r²SCAN+rVV10 run on lead mercury bromide (PbHgBr2) [R-3m] finished: me* (DOS) = 0.39 m_0, conduction band effective density of states Nc at room temperature = 6e+18 cm⁻³, CB1–CB2 separation = 1.62 eV, mh* = 0.70 m_0, effective hole mass for density of states calculations = 1.5 m_0, effective density of states at the valence band edge at room temperature = 4.7e+19 cm⁻³
r2SCAN run on SrCoOSe [P63mc] finished: EFG Vzz (Sr) = 7.98 ×10²¹ V/m², Sr quadrupolar asymmetry parameter ηQ = 0.02, Sr quadrupolar coupling constant CQ (absolute value) = 58.9 MHz, highest Sr NQR frequency = 9.81 MHz, EFG Vzz (Co) = 3.19 ×10²¹ V/m², Co quadrupolar asymmetry parameter ηQ = 0.25
r²SCAN+U run on potassium cobalt tin oxide (KCoSnO4) [P2/m] finished: cell volume per atom = 14 Å^3/atom
r2SCAN run on strontium zinc scandium oxide (Sr2ZnScO5) [Cmc21] finished: cell volume per atom = 13 Å^3/atom
r2SCAN run on RbGaPH [P3m1] finished: cell volume per atom = 21 Å^3/atom
r2SCAN run on Ba2Au6GeSi [C2/m] finished: Ba 5p electron count per atom (filled states) = 6.0, DOS-weighted average of E − EF over occupied Ba 5p states = -14.24 eV, Au 5d electron count per atom (filled states) = 9.7, DOS-weighted average of E − EF over occupied Au 5d states = -4.90 eV, Ge 4s electron count per atom (filled states) = 1.6, DOS-weighted average of E − EF over occupied Ge 4s states = -9.21 eV
r²SCAN+U run on copper manganese thorium oxide (Cu3Mn4ThO12) [Im-3] finished: calculated VBM–CBM gap = 0.0 eV
r2SCAN run on Sc-Mg-Ag compound ScMg2Ag [I4/mmm] finished: average atomic basin volume of scandium from Bader analysis = 14.8 Å3, average atomic basin volume of magnesium from Bader analysis = 15.9 Å3, average atomic basin volume of silver from Bader analysis = 36.2 Å3
r²SCAN+rVV10 run on cesium strontium cadmium bromide (Cs3SrCd2Br9) [P-3m1] finished: mean atoms-in-molecules (AIM) charge on Cs = 0.87 e, mean atoms-in-molecules (AIM) charge on Sr = 1.56 e, mean atoms-in-molecules (AIM) charge on Cd = 1.11 e, mean atoms-in-molecules (AIM) charge on Br = -0.71 e
r2SCAN run on Sc-Ni-In compound ScNi4In [F-43m] finished: elastic tensor component C11 = 238 GPa, elastic tensor component C12 = 127 GPa, elastic tensor component C44 = 83.2 GPa
r2SCAN run on Ba-Sc-Mg compound BaScMg2 [P4/mmm] finished: N_5d(EF) of Ba in states/(eV·Ba atom) = 1.05, N_3d(EF) of Sc in states/(eV·Sc atom) = 1.22
r2SCAN run on tungsten molybdenum silicide (WMoSi4) [C2/m] finished: elastic tensor component C46 = 2.3 GPa
r2SCAN run on Ti3Ta [Imm2] finished: shear modulus G = 39.3 GPa, Young's modulus of elasticity = 107 GPa, lateral contraction ratio ν = 0.36, density = 7.67 g/cm^3, bulk modulus B = 126 GPa, universal anisotropy index A^U = 0.75
r2SCAN run on Sc-Hf-Al compound Sc4HfAl2 [R-3m] finished: ρλ along the worst axis = 42.4 ×10⁻¹⁶ Ω m²
r²SCAN+U run on Sr4NiCoFe2O12 [Cm] finished: saturation magnetization = 0.57 T, spin polarization at the Fermi level = 30 %
r2SCAN run on NbFe4Sn [F-43m] finished: calculated VBM–CBM gap = 0.0 eV
r²SCAN+rVV10 shifted to the HSE06 gap run on cesium silver yttrium bromide (CsAgYBr5) [C2/c] finished: principal refractive index at 589 nm (28° from a) = 1.84, principal refractive index at 589 nm (axis inclined 45° to c) = 1.88, b-axis refractive index at 589 nm = 1.88
r²SCAN+rVV10 run on CmBr2F [R3m] finished: enthalpy of formation = -2.8 eV atom⁻¹
r²SCAN+rVV10 run on K3H2Br3 [C2/m] finished: effective mass of electrons = 0.67 m_0
r2SCAN run on Sc-Co-Al compound ScCoAl2 [Pnma] finished: Sc 3d electron count per atom (filled states) = 1.9, DOS-weighted average of E − EF over occupied Sc 3d states = -2.04 eV, Co 3d electron count per atom (filled states) = 8.1, DOS-weighted average of E − EF over occupied Co 3d states = -1.74 eV, Al 3p electron count per atom (filled states) = 2.4, DOS-weighted average of E − EF over occupied Al 3p states = -3.23 eV
r2SCAN run on Yb-Ag-Al compound Yb3Ag2Al7 [R-3m] finished: Al 3p electron count per atom (filled states) = 2.2, DOS-weighted average of E − EF over occupied Al 3p states = -3.23 eV
r²SCAN+rVV10 run on rubidium silver bromide (RbAg4Br7) [Immm] finished: reflectance trough wavelength = 550 nm, reflectivity at the dip wavelength = 0.0 %
r2SCAN run on Pr-Au-In compound PrAu2In4 [Pnma] finished: enthalpy of formation = -0.5 eV atom⁻¹
r2SCAN run on La-Pd-Au compound La4Pd3Au [Pmm2] finished: elastic tensor component C44 = 25.9 GPa, elastic tensor component C55 = 11.8 GPa, elastic tensor component C66 = 21.1 GPa